According to optPBE-vdW, MoFe3B4 (Cc) (remark: doubtful: it includes the strain energy of another functional's geometry) has an E_f of -0.28 eV per atom.

According to PET-OMat-S (machine-learned potential), CoRh3P4S4 (R3) has a volume per atom of 14.8 Å³ per atom.

At the PBEsol level, K2FeSe2 (Ibam, No. 72) shows a volume per atom of 28.0 Å³ per atom.

According to PET-OMAD-S (machine-learned potential), SrIr2Si2 (I4/mmm, No. 139) (-3% [100] uniaxial strain) has a volume per atom of 17.3 Å³ per atom.

At the HSE06 level, Sr2NaAuO4 (P4/mmm, No. 123) shows an E_f of -1.82 eV per atom.

At the r2SCAN+D3(BJ) level, C18H16N4O2 (P-1, No. 2) (at a pressure of 4 GPa) shows a d_max from H to its first coordination shell of 1.090 Å and a volumetric strain of -15.46 %.

According to HISS, Au7Al (P-1, No. 2) has a calculated bandgap energy of 0.00 eV.

At the rev-vdW-DF2 level, Ta2MoTe3S3 (Cm, No. 8) shows an E_f of -0.70 eV per atom.

According to SevenNet-0 (machine-learned potential), KBiSe2 (P4/mbm) has a lowest optical phonon frequency at Γ (imaginary shown as negative) of -56.58 cm^-1.

According to PBEsol, Cs2ScI5 (P4/mmm) (+1.5% uniaxial strain along [001], other dimensions held) has a calculated bandgap energy of 1.79 eV.

According to rev-vdW-DF2, SnPt2S2Se4 (P3m1) (+2.4% uniaxial strain along [1-100], other dimensions held) has a near-Fermi-level density of states (DOS, window half-width ≈ 0.2 eV) of 0.149 states/eV per atom, an energy relative to the unstrained structure of 5.328 meV per atom and an axial stress under uniaxial loading (tensile positive) of 3.331 GPa.

According to PBEsol, Mn2CuPb (F-43m, No. 216) has a volume per atom of 15.3 Å³ per atom.

According to r²SCAN, CaYAu2Sn2 (P-3m1, No. 164) (at the lattice parameters of CaYCu2Sn2) has a near-Fermi-level density of states (DOS, window half-width ≈ 0.2 eV) of 0.477 states/eV per atom.

According to PBEsol, MgZn4Se2Te3 (R3m) has an electron effective mass of 0.10 m0.

At the WC level, LiTaTe2 (P63/mmc, No. 194) shows a hole conductivity effective mass (directional harmonic mean) of 0.814 m0, a Hill-averaged shear modulus GH of 38.37 GPa, an isotropic Young's modulus in the Voigt–Reuss–Hill (VRH) scheme of 94.96 GPa, a C11 of 126.3 GPa and a C12 of 36.05 GPa.

According to PBEsol, MgHf4N5 (I4/m, No. 87) (-0.75% [001] uniaxial strain) has a volume per atom of 11.1 Å³ per atom.

At the PBEsol+DMFT level, Sc4Mn2Fe2Si3Ge (Pm, No. 6) (biaxial ε∥ = +1.5%, (010) plane) shows a largest local d moment surviving at long times in the paramagnet of 2.858 μ_B and a largest instantaneous d-shell moment m_inst of 3.206 μ_B.

At the PBEsol level, Ti8CoPd3 (P4/mmm, No. 123) (biaxial ε∥ = +2%, (110) plane) shows a lattice strain Δd/d0 of the (110) planes of -1.913 %.

According to PBEsol, Na2ZrSeO6 (R-3) (on the lattice of Na2ZrTeO6) (remark: doubtful) has a Hill-averaged shear modulus GH of 81.15 GPa, an isotropic Young's modulus in the Voigt–Reuss–Hill (VRH) scheme of 192.7 GPa, a C44 of 84.67 GPa, a Hill-averaged Poisson ratio of 0.187, an isotropic aggregate VP of 7.008 km s⁻¹ and a polycrystalline shear wave velocity of 4.348 km s⁻¹.

According to r²SCAN, GeIrF6 (P3, No. 143) has a calculated bandgap energy of 0.00 eV.

According to PET-MAD-S 1.6 (machine-learned potential), ZrTa5B6 (C2/m, No. 12) (biaxial ε∥ = -2%, (001) plane) has an energy relative to the unstrained structure of 15.20 meV per atom and a mean biaxial stress (tension positive) of -10.06 GPa.

At the LDA level, TiW2Al5 (P4/mmm, No. 123) (+1% [110] uniaxial strain) shows a near-Fermi-level density of states (DOS, window half-width ≈ 0.2 eV) of 0.663 states/eV per atom.

At the r2SCAN+D3(BJ) level, Cu2VTe3Se (Cm, No. 8) shows a R at 589 nm of 35.46 %, an index of refraction at 589 nm of 3.017, an imaginary part of the refractive index at 589 nm of 1.601, an index of refraction at 193 nm of 2.037 and an imaginary part of the refractive index at 193 nm of 1.395.

At the GLLB-SC level, InAl5N6 (P3m1, No. 156) (-3% biaxial strain in (0001), no Poisson relaxation) (remark: doubtful: the differences between the cells may be largely numerical noise or rounding) shows a hole conductivity effective mass (directional harmonic mean) of 0.776 m0.